the gas-phase reaction IrBr → Ir + Br was studied in PBE0-D3(BJ) (remark: spin-orbit coupling is treated only roughly), where its r(Ir-Br), leaving ligand, reactant geometry equals 2.280 Å, its Σ(Wiberg-Mayer bond orders) to the leaving ligand equals 1.16, its relaxed force constant of the bond that breaks equals 257 N/m, its atoms-in-molecules (AIM) charge on the leaving ligand in the reactant equals -0.26 e and its electronic bond dissociation energy without fragment relaxation equals 311 kJ/mol.
the gas-phase dissociative ionization e⁻ + SeH(SH) → Se(SH) + H⁺ + 2 e⁻ was studied in CCSD(T)//ωB97X-D3(BJ) (remark: not checked against measurements), where its 0 K thermochemical threshold energy equals 16.46 eV.
Within PBEsol, the band of the antisymmetric N-H stretch of hydrogen-bonded NH2 bonded to two Si (one mode per cell) at the reacting site after the step N-MoCl4* + NH3 → N-MoCl3(NH2)* + HCl (earlier: MoCl5 binds at N-H and loses Cl as HCl; one surface proton had also moved) on β-Si$_{3}$N$_{4}$(0001) with NH$_{2}$ and NH coverages of 6.0 and 6.0 nm⁻² (1.5 nm² cell) (remark: such values missed their lab check in r2SCAN+rVV10; the product may have lower forms) is found to have a harmonic frequency ω of 2574 1/cm.
An O atom (bonded to 1 Ga and 2 Zn; 2.91 Å from the defect) at an O vacancy holding one H (charge -1; as H on metal; the missing O was bonded to 3 Ga; nearest metals In at 1.6 Å, Zn at 1.7 Å, In at 2.6 Å, Ga at 2.7 Å and Zn at 3.9 Å) in amorphous In-Ga-Zn oxide (In:Ga:Zn = 1:2:1) was studied in HSE06 on r2SCAN geometries (remark: such values missed their lab check; a learned potential made the glass; metals trap two of the electrons, and in HSE06 such forms are almost never as stable as charge +1), where its ¹⁷O quadrupole coupling constant (C_Q) equals 3.97 MHz.
Within transition-state theory on ωB97M-V//r2SCAN+rVV10, the reaction Mo(PhEt)2 → Mo(PhEt)* + PhEt (Mo(PhEt)2 = bis(ethylbenzene)molybdenum) on amorphous SiO2 with 4.1 OH per nm² (1.45 nm² cell, gas at 10 Pa) (remark: r2SCAN+rVV10 missed its lab check on sticking probabilities; a lower path may exist; from a constrained structure, not a true saddle; one patch of a glass that a learned potential made; the slab has a lower form; with estimated vibrations) is found to have a log k (base 10, k in s⁻¹) for the surface reaction from the adsorbed state at 250 °C of -13.8.
the aqueous reaction HOOCCOOH + Zn(OH)(OZn(OH)(H2O)2)(H2O)2 → Zn(OH)(OC(O)(C(O)(OH)))(H2O)2 + Zn(OH)2(H2O)2 (undissociated molecules at 1 mol/L in pure water, no explicit solvent) was studied in LC-ωPBE-D3(BJ)/SMD//B3LYP-D4 (remark: checked against only a few measurements), where its ΔG$_{rxn}$ at 25 °C equals -18.9 kJ/mol.
An In atom (neighbours O at 2.11, 2.11, 2.22, 2.23 and 2.26 Å; nearest metal Ga at 2.95 Å; 2.41 Å from the defect) at an O vacancy (charge +1; the missing O was bonded to 2 In and 1 Ga; nearest metals Ga at 1.8 Å, In at 2.4 Å, In at 3.0 Å, Zn at 3.1 Å and In at 3.4 Å) in low-density amorphous InGaZnO$_{4}$ (5.53 g/cm³) was studied in r2SCAN (remark: a learned potential made the glass; it may ionize in a larger cell; this form is never the stable one in HSE06), where its s-channel spin population in the atom's projector augmented-wave sphere equals 0.007 electrons, its p spin population ρ$_{p}$ inside the atom's PAW sphere equals 0.002 electrons and its d-orbital spin population in the atom's PAW sphere equals 0.002 electrons.
Within HSE06, substitutional F on the O site in amorphous In-Ga-O (In:Ga = 1:2) (at an O site originally bonded to Ga at 1.88 Å, Ga at 1.91 Å, Ga at 1.95 Å) (remark: a learned potential made the glass; not checked against measurements; one site in one model) is found to have an E$_{CBM}$ - E(-/+) of -0.81 eV.
Sc(cyclo[C(CH2)CHCHCHCH]) adsorbed on Al/Sc-terminated Al3Sc(111) was studied in optB88-vdW//rev-vdW-DF2 (remark: the same calculation in rev-vdW-DF2 missed its lab check), where its formation energy relative to Sc(s), CH$_{4}$(g) and H$_{2}$(g) equals 4.58 eV.
Al on Si's site next to interstitial H in 4H-SiC in P63mc (4H polytype, charge -1, spin 1/2, on the quasi-cubic site of Si, about Cs symmetry, nucleus: Al with 4 C at 1.97 to 1.99 Å, part of the defect, 2.38 Å from the atom with the most spin) was studied in HSE06 (remark: this charge is never the stable one), where its ²⁷Al nuclear quadrupole coupling constant (NQCC) equals -1.24 MHz, its EFG asymmetry (V$_{xx}$ − V$_{yy}$)/V$_{zz}$ equals 0.47, its net unpaired spin inside the atomic Voronoi polyhedron equals 0.007 electrons, its net s-electron spin within the atom's projector augmented-wave sphere equals 0.003 electrons and its p contribution to the site's PAW-sphere spin magnetisation equals 0.003 electrons.
Within r2SCAN+rVV10//rev-vdW-DF2, CH$_{3}$CH$_{2}$CH$_{2}$* → CH$_{3}$CHCH$_{2}$* + H* on Ir(211) (remark: not checked against measurements) is found to have a ΔE$_{rxn}$ (species adsorbed separately) of -0.80 eV.
the reaction BHN(C(CH3)(NCH3))(CH3)* → Me-amd* + BH* on Rh(111) (Me-amd: N,N'-dimethylacetamidinate) was studied in RPBE//rev-vdW-DF2 (remark: only an estimate, as no saddle converged), where its E$_{a}$ from the adsorbed reactant equals 0.49 eV.
Within rev-vdW-DF2, an adlayer of CoCp on Al/Co-terminated CoAl(110) (1.6 nm² cell) is found to have a Φ at 0.6 adsorbates per nm² of 4.56 eV, a layer-averaged Bader charge of the adsorbates at a surface density of 0.6 nm⁻² of -0.30 e, a Φ at 2.5 adsorbates per nm² of 4.26 eV, a layer-averaged Bader charge of the adsorbates at a surface density of 2.5 nm⁻² of -0.44 e, a Φ at 3.1 adsorbates per nm² of 4.29 eV and a layer-averaged Bader charge of the adsorbates at a surface density of 3.1 nm⁻² of -0.46 e.
An O atom (neighbours Ga at 1.85 Å (which has 5 O), In at 2.04 Å (6 O), In at 2.24 Å (6 O)) in In-Ga-O in the amorphous phase (In:Ga at. ratio 1:5) (defect-free, quenched sample 2) was studied in r2SCAN ΔSCF (remark: not checked against measurements; a learned potential made the glass), where its O 1s core-level binding energy shift relative to the O average in the defect-free film equals -0.88 eV.
Within ωB97X-D3(BJ), gaseous AlCl2(NSi2H6)⁺ (doublet, cation of: dichloro(disilylamido)aluminium) is found to have a Hirshfeld charge on Al of 0.65 e, a net charge on each Cl atom from Hirshfeld population analysis of -0.09 e, a Hirshfeld charge on the disilylamido ligand of 0.53 e, a spin population (Hirshfeld) of the aluminum atom of 0.04, an unpaired spin population on each chlorine from Hirshfeld analysis of 0.01 and a Hirshfeld spin population on the disilylamido ligand of 0.94.
An N atom (bonded to 2 Si at 1.62 to 1.63 Å with an angle of 127°; 0.0 Å from the defect's centre; 5.1 Å into the amorphous Si3N4 from the interface) at an N dangling bond (backed by two Si) (charge -1; 5.1 Å into the amorphous Si3N4 from the interface) in a stack of SiO$_{2}$ on the Si$_{3}$N$_{4}$ substrate in model 2 was studied in r2SCAN ΔSCF on HSE06 geometries (remark: atoms' shifts narrowly missed their lab check; one small model of the interface), where its N 1s core-level shift with respect to the mean binding energy in the interior of a-Si$_{3}$N$_{4}$ without the defect equals -2.81 eV.
Within ωB97M-V/SMD//B3LYP-D4 with no outer waters, Pt(C$_{2}$H$_{3}$O$_{2}$)(H$_{2}$O)$_{3}$⁺ (aq) (square planar, singlet, ligand bound by 1 carboxyl O; ligand, in any protonation state: acetate) is found to have a net atomic charge of platinum from intrinsic atomic orbitals of 0.93 e, an intrinsic atomic orbital charge on the acetate ligand of -0.52 e, an IAO charge per coordinated H2O (avg.) of 0.20 e and an IAO charge on the most positive H of 0.456 e.
Within HISS, vacant O site in amorphous In–Ga–Zn oxide (In:Ga:Zn = 1:1:4) (mean over samples) (remark: a learned potential made the glass; not checked against measurements) is found to have a trap depth below E$_{C}$ of the (+2/0) level, with the energetically preferred site taken for each charge of 0.09 eV.
an O vacancy near the interface of orthorhombic HfO$_{2}$(100) on amorphous SiO$_{2}$ (0.7 Å into the orthorhombic HfO2 from interface 1, total charge 0, reaction: among the atoms of the O vacancy + H2, a step that breaks O-Si and forms Hf-O and Hf-H) was studied in r2SCAN (remark: one path at one site in one model; a more direct path may be much lower; a doubtful saddle; no saddle lies above both ends; not checked against measurements), where its apparent activation energy relative to the separated neutral site and gas-phase H$_{2}$ equals -0.22 eV.
O⁻ formation from gas-phase W(O)H⁻ by neutral loss of WH was studied in ωB97M-V//ωB97X-D3(BJ) (remark: not checked against measurements), where its energy of dissociation at 0 K equals 7.12 eV.
the gas-phase dissociative electron attachment e⁻ + SnF2 → SnF⁻ + F was studied in B2GP-PLYP-D3(BJ)//ωB97X-D3(BJ) (remark: not checked against measurements), where its 0 K thermochemical threshold energy equals 4.16 eV.
neutral loss of NH$_{2}$ on electron ionization of gaseous MgI(NH$_{2}$) (products: MgI⁺ + NH$_{2}$ + 2 e⁻) was studied in CCSD(T)//ωB97X-D3(BJ) (remark: not checked against measurements), where its 0 K thermochemical threshold energy equals 10.98 eV.
H2 adsorbed on a full inhibitor layer of 3-hexyne (bound by hexyne → C6H9* + ½ H2; 2.7 per nm²) on clean Cu(111) (1.48 nm² cell, gas at 10 Pa) was studied in transition-state theory on r2SCAN+rVV10 (remark: this method missed its lab check on layers' densities and losses), where its log10 of the equilibrium site occupancy (fraction of sites) by the intact molecule at 250 °C, neglecting reactions equals -8.4.
Within r2SCAN + harmonic transition-state theory, a Ge dangling bond (backed by two Ge and one O) near the interface of Al2O3 on Ge(001) (0.3 Å into the Ge from interface 2, the lower (001) face of Ge against Al2O3, total charge +1, reaction: among the atoms of Ge-H + H in a bond of the channel, a step that breaks Ge-H, Ge-H, Ge-H and O-Al and forms Ge-H, Ge-Ge and O-H) (remark: one path at one site in one model; a more direct path may be much lower; more than one step, with one saddle converged; only H's modes are counted; no tunnelling; not checked against measurements) is found to have a forward-rate isotope ratio, H over D, at T = 125 °C of 2.1, a forward-rate isotope ratio, H over D, at T = 400 °C of 1.7, a k$_{r}$,H/k$_{r}$,D at 125 °C of 5.2 and a k$_{r}$,H/k$_{r}$,D at 400 °C of 2.6.